First-principles data

Task: estimate the r2SCAN result for Si₂N₂O [Cmc2₁] (sinoite-type, axes ordered c < b < a, [001] uniaxial tension, transverse and shear stresses relaxed).
Answer: Si-N bond length (most elongated bond of this type) under a tensile strain of 12.5% 1.848 Å, Si-N bond length (most elongated bond of this type) under a tensile strain of 15% 1.890 Å, Si-N bond length (most elongated bond of this type) under a tensile strain of 17.5% 1.943 Å, Si-N bond length (most elongated bond of this type) under a tensile strain of 20% 2.011 Å, Si-N bond length (most elongated bond of this type) under a tensile strain of 22.5% 2.091 Å and Si-N bond length (most elongated bond of this type) under a tensile strain of 25% 2.184 Å